DFT results

InAs (No. 216), under a constant hydrostatic pressure of 8 GPa, in tension along [100], other stresses relaxed, stress and strain counted from the hydrostatic state by r²SCAN => minimum phonon frequency over q-points commensurate with a small supercell at a tensile strain of 17.5% (excluding acoustic modes at Γ, imaginary given as negative) 0.94 THz
HfSi2 (No. 63), C49 structure, axes c < a < b, in shear on (100) along [001], other stresses relaxed by r²SCAN (remark: past the first instability in r2SCAN) => lowest phonon frequency at 14% shear strain (small-supercell wavevectors, translational modes excluded, negative if imaginary) -0.44 THz, lowest phonon frequency at 21% shear strain (small-supercell wavevectors, translational modes excluded, negative if imaginary) -2.53 THz
TiO2 (P42/mnm), rutile-type structure, in tension along [100], other stresses relaxed by r²SCAN (remark: past the first instability in r2SCAN) => minimum phonon frequency over q-points commensurate with a small supercell at a tensile strain of 2.5% (excluding acoustic modes at Γ, imaginary given as negative) -1.25 THz, minimum phonon frequency over q-points commensurate with a small supercell at a tensile strain of 5% (excluding acoustic modes at Γ, imaginary given as negative) -2.65 THz, minimum phonon frequency over q-points commensurate with a small supercell at a tensile strain of 10% (excluding acoustic modes at Γ, imaginary given as negative) -4.76 THz, minimum phonon frequency over q-points commensurate with a small supercell at a tensile strain of 15% (excluding acoustic modes at Γ, imaginary given as negative) -6.34 THz, minimum phonon frequency over q-points commensurate with a small supercell at a tensile strain of 25% (excluding acoustic modes at Γ, imaginary given as negative) -8.06 THz
Ru (No. 225), in shear on (001) along [100], other stresses relaxed by r²SCAN => lowest phonon frequency at 3.5% shear strain (small-supercell wavevectors, translational modes excluded, negative if imaginary) 2.60 THz
BP (F-43m), in tension along [100], other stresses relaxed by r²SCAN (remark: past the first instability in r2SCAN) => minimum phonon frequency over q-points commensurate with a small supercell at a tensile strain of 30% (excluding acoustic modes at Γ, imaginary given as negative) 1.99 THz